Calculated properties

Crystal  Space group  Case  Functional  Remark  Result
Ag8In  I4/mmm, tetragonal  (001) facet, 4.1 Å thick  DFT-r2SCAN  -  mean distance to the closest neighbouring atom 2.852 Å; slab thickness between the outermost nuclei 2.260 Å; closest atom–atom distance 2.830 Å
K3OBr  P4/mbm, tetragonal  (100) facet, 10.9 Å thick  DFT-HSE06  -  mean distance to the closest neighbouring atom 2.690 Å; slab thickness between the outermost nuclei 9.942 Å; closest atom–atom distance 2.382 Å
RbNiBr3  P63/mmc, hexagonal  (11-20) facet, 10.9 Å thick  DFT-HSE06  not the ground state  mean distance to the closest neighbouring atom 2.729 Å; slab thickness between the outermost nuclei 10.84 Å; closest atom–atom distance 2.501 Å
WMoO6  Pm, monoclinic  isolated sheet, 1L  r2SCAN+rVV10  -  mean distance to the closest neighbouring atom 1.776 Å; vertical distance between the top and bottom atoms 6.336 Å; cell parameter a 3.704 Å; b 3.811 Å
Ge2Sb2SeTe4  Cm, monoclinic  (010) facet, 8.9 Å thick  DFT-r2SCAN  -  mean distance to the closest neighbouring atom 2.726 Å; slab thickness between the outermost nuclei 6.034 Å; closest atom–atom distance 2.586 Å
BaCuBiAs  P4/nmm, tetragonal  (100) facet, 6.5 Å thick  DFT-PBEsol  -  mean distance to the closest neighbouring atom 2.779 Å; slab thickness between the outermost nuclei 4.878 Å; closest atom–atom distance 2.398 Å
Ti3Ru  Cmcm, orthorhombic  (010) facet, 13.3 Å thick  DFT-r2SCAN  -  mean distance to the closest neighbouring atom 2.612 Å; slab thickness between the outermost nuclei 11.01 Å; closest atom–atom distance 2.554 Å
WMo3Ru4  P-6m2, hexagonal  (11-20) facet, 5.5 Å thick  DFT-r2SCAN  -  mean distance to the closest neighbouring atom 2.571 Å; slab thickness between the outermost nuclei 3.790 Å; closest atom–atom distance 2.556 Å